Computed values

| formula | case | functional | remark | result |
|---|---|---|---|---|
| SiH3CH2 + H2O abstraction channel of the gas-phase SiH3CH3 + OH reaction | - | transition-state theory with Eckart tunneling on CCSD(T)//ωB97X-D3(BJ) | this method's rates of abstraction were about tenfold off measurements | log10 of the high-pressure-limit rate constant (cm³ molecule⁻¹ s⁻¹) at 100 °C -13.2; log10 of the high-pressure-limit rate constant (cm³ molecule⁻¹ s⁻¹) at 200 °C -12.9; log10 of the high-pressure-limit rate constant (cm³ molecule⁻¹ s⁻¹) at 300 °C -12.6; log10 of the high-pressure-limit rate constant (cm³ molecule⁻¹ s⁻¹) at 400 °C -12.4 |
| gas-phase reaction Hf(CH3O)(MeCp)2(CH3) + B(OH)(OSiH3)2 → Hf(OB(OSiH3)2)(CH3O)(MeCp)(CH3) + MeCpH | second reactant: a molecular model of boron's hydroxyl; surface modeled: silica; MeCpH: 1-methylcyclopentadiene | transition-state theory with Eckart tunneling on PBE0-D3(BJ)//ωB97X-D3(BJ) | not checked against measurements; part of the path wasn't followed, so the barrier may be higher | log10 of the high-pressure-limit rate constant (cm³ molecule⁻¹ s⁻¹) at 100 °C -24.9; log10 of the high-pressure-limit rate constant (cm³ molecule⁻¹ s⁻¹) at 200 °C -23.3; log10 of the high-pressure-limit rate constant (cm³ molecule⁻¹ s⁻¹) at 300 °C -22.2; log10 of the high-pressure-limit rate constant (cm³ molecule⁻¹ s⁻¹) at 400 °C -21.3 |
| gas-phase reaction MoCl5 + Si(CH3)(OSiH3)3 → Mo(CH3)Cl4 + SiCl(OSiH3)3 | second reactant: a molecular model of a methyl; surface modeled: a low-k organosilicate | transition-state theory with Eckart tunneling on ωB97M-V//ωB97X-D3(BJ) | not checked against measurements | log10 of the high-pressure-limit rate constant (cm³ molecule⁻¹ s⁻¹) at 100 °C -36.6; log10 of the high-pressure-limit rate constant (cm³ molecule⁻¹ s⁻¹) at 200 °C -32.5; log10 of the high-pressure-limit rate constant (cm³ molecule⁻¹ s⁻¹) at 300 °C -29.7; log10 of the high-pressure-limit rate constant (cm³ molecule⁻¹ s⁻¹) at 400 °C -27.8 |
| the gas-phase silylation SiH2Cl2 + Si2Cl6 → SiH2ClSiCl3 + SiCl4 | - | transition-state theory with Eckart tunneling on PBE0-D3(BJ)//ωB97X-D3(BJ) | not checked against measurements | log10 of the high-pressure-limit rate constant (cm³ molecule⁻¹ s⁻¹) at 100 °C -50.3; log10 of the high-pressure-limit rate constant (cm³ molecule⁻¹ s⁻¹) at 200 °C -42.9; log10 of the high-pressure-limit rate constant (cm³ molecule⁻¹ s⁻¹) at 300 °C -38.0; log10 of the high-pressure-limit rate constant (cm³ molecule⁻¹ s⁻¹) at 400 °C -34.5 |
| gas-phase proton-transfer reaction WCl5 + N2H4 → W(NH2NH)Cl4 + HCl | - | transition-state theory with Eckart tunneling on CCSD(T)//ωB97X-D3(BJ) | the same calculation in ωB97M-V missed its lab check on rates; a lower saddle may exist; a far lower saddle may exist; overstated, as the saddle lies below the reactants; strong spin-orbit coupling is left out; its basis overbinds saddles with such heavy atoms, so the barrier is probably too low | log10 of the high-pressure-limit rate constant (cm³ molecule⁻¹ s⁻¹) at 100 °C -11.1; log10 of the high-pressure-limit rate constant (cm³ molecule⁻¹ s⁻¹) at 200 °C -12.0; log10 of the high-pressure-limit rate constant (cm³ molecule⁻¹ s⁻¹) at 300 °C -12.6; log10 of the high-pressure-limit rate constant (cm³ molecule⁻¹ s⁻¹) at 400 °C -13.0 |
| gas-phase protolysis Ir(EtCp)(chd) + HCOOH → Ir(HCOO)(chd) + EtCpH | EtCpH: 1-ethylcyclopentadiene, chd: 1,3-cyclohexadiene | transition-state theory with Eckart tunneling on PW6B95-D3(BJ)//ωB97X-D3(BJ) | the same calculation in ωB97M-V missed its lab check on rates | log10 of the high-pressure-limit rate constant (cm³ molecule⁻¹ s⁻¹) at 100 °C -35.2; log10 of the high-pressure-limit rate constant (cm³ molecule⁻¹ s⁻¹) at 200 °C -31.0; log10 of the high-pressure-limit rate constant (cm³ molecule⁻¹ s⁻¹) at 300 °C -28.2; log10 of the high-pressure-limit rate constant (cm³ molecule⁻¹ s⁻¹) at 400 °C -26.2 |
| gas-phase oxidative addition RhCp + Si2H6 → Rh(SiH3)2Cp | - | transition-state theory with Eckart tunneling on PW6B95-D3(BJ)//ωB97X-D3(BJ) | the same calculation in ωB97M-V missed its lab check on rates; in ωB97M-V at 300 °C it's limited by collisions, so only an upper bound; needs a change of spin, so may be far slower; overstated, as the saddle lies below the reactants; may be far slower at low pressure; a path in another spin may be far faster | log10 of the high-pressure-limit rate constant (cm³ molecule⁻¹ s⁻¹) for the triplet pathway at 100 °C -9.5; log10 of the high-pressure-limit rate constant (cm³ molecule⁻¹ s⁻¹) for the triplet pathway at 200 °C -9.4; log10 of the high-pressure-limit rate constant (cm³ molecule⁻¹ s⁻¹) for the triplet pathway at 300 °C -9.4; log10 of the high-pressure-limit rate constant (cm³ molecule⁻¹ s⁻¹) for the triplet pathway at 400 °C -9.4 |
| the gas-phase silylation ScCl3 + Si2H6 → Sc(SiH3)Cl2 + SiH3Cl | - | transition-state theory with Eckart tunneling on PW6B95-D3(BJ)//ωB97X-D3(BJ) | not checked against measurements | log10 of the high-pressure-limit rate constant (cm³ molecule⁻¹ s⁻¹) at 100 °C -27.1; log10 of the high-pressure-limit rate constant (cm³ molecule⁻¹ s⁻¹) at 200 °C -24.1; log10 of the high-pressure-limit rate constant (cm³ molecule⁻¹ s⁻¹) at 300 °C -22.3; log10 of the high-pressure-limit rate constant (cm³ molecule⁻¹ s⁻¹) at 400 °C -21.1 |
| gas-phase ligand exchange via proton transfer TiBr4 + CH3CH(CH3)OH → Ti(CH3CH(CH3)O)Br3 + HBr | - | transition-state theory with Eckart tunneling on ωB97M-V//ωB97X-D3(BJ) | this method missed its lab check on rates | log10 of the high-pressure-limit rate constant (cm³ molecule⁻¹ s⁻¹) at 100 °C -16.5; log10 of the high-pressure-limit rate constant (cm³ molecule⁻¹ s⁻¹) at 200 °C -16.2; log10 of the high-pressure-limit rate constant (cm³ molecule⁻¹ s⁻¹) at 300 °C -15.9; log10 of the high-pressure-limit rate constant (cm³ molecule⁻¹ s⁻¹) at 400 °C -15.7 |
| the gas-phase silylation Ni(CH2CHCH2)Cp + Si2H6 → Ni(SiH3)Cp + SiH3CH2CHCH2 | - | transition-state theory with Eckart tunneling on PBE0-D3(BJ)//ωB97X-D3(BJ) | not checked against measurements; needs a change of spin, so may be far slower | log10 of the high-pressure-limit rate constant (cm³ molecule⁻¹ s⁻¹) for the singlet pathway at 100 °C -22.5; log10 of the high-pressure-limit rate constant (cm³ molecule⁻¹ s⁻¹) for the singlet pathway at 200 °C -20.9; log10 of the high-pressure-limit rate constant (cm³ molecule⁻¹ s⁻¹) for the singlet pathway at 300 °C -19.7; log10 of the high-pressure-limit rate constant (cm³ molecule⁻¹ s⁻¹) for the singlet pathway at 400 °C -18.9 |
| H + HfF4 → HF + HfF3 (abstraction, gas phase) | - | transition-state theory with Eckart tunneling on CCSD(T)//ωB97X-D3(BJ) | not checked against measurements; strong spin-orbit coupling is left out; its basis overbinds saddles with such heavy atoms, so the barrier is probably too low | log10 of the high-pressure-limit rate constant (cm³ molecule⁻¹ s⁻¹) at 100 °C -24.2; log10 of the high-pressure-limit rate constant (cm³ molecule⁻¹ s⁻¹) at 200 °C -21.2; log10 of the high-pressure-limit rate constant (cm³ molecule⁻¹ s⁻¹) at 300 °C -19.2; log10 of the high-pressure-limit rate constant (cm³ molecule⁻¹ s⁻¹) at 400 °C -17.9 |
| gas-phase silyl group transfer between Nb(CH3)3Cl2 and SiH4 producing Nb(SiH3)(CH3)3Cl and HCl | - | transition-state theory with Eckart tunneling on PBE0-D3(BJ)//ωB97X-D3(BJ) | not checked against measurements | log10 of the high-pressure-limit rate constant (cm³ molecule⁻¹ s⁻¹) at 100 °C -35.1; log10 of the high-pressure-limit rate constant (cm³ molecule⁻¹ s⁻¹) at 200 °C -30.3; log10 of the high-pressure-limit rate constant (cm³ molecule⁻¹ s⁻¹) at 300 °C -27.1; log10 of the high-pressure-limit rate constant (cm³ molecule⁻¹ s⁻¹) at 400 °C -24.9 |